Compound, System, Functional, Remark, "O 1s binding energy shift in the initial-state approximation, relative to the O mean in the pristine film [eV]", Initial-state O 1s core-level shift (CLS) from the same atom's binding energy in the pristine structure [eV]
InGaZnO4 in the amorphous phase, "O atom (bonded to 1 In, 1 Ga and 2 Zn; 3.73 Å from the defect) at interstitial H (charge -1; as a hydroxyl; nearest metals Zn at 2.2 Å, Zn at 2.3 Å, Ga at 2.4 Å, In at 2.7 Å and In at 3.0 Å)", DFT (r2SCAN), "not checked against measurements; a learned potential made the glass; it may ionize in a larger cell; metals trap two of the electrons, and in HSE06 such forms are almost never as stable as charge +1; includes a lasting rearrangement of the glass; without the cell's charged background, about 0.2 eV higher per unit of positive charge; with the core hole its sign may differ", -0.21, 0.00